Calculated properties

formula, symmetry, theory, result
BiAlO4, P2/c, r2SCAN, density 7.64 g/cm³; cohesive energy of the solid 4.75 eV atom⁻¹
Ni2Zn3Ge, Fd-3m, HSE06, theoretical bandgap 0.00 eV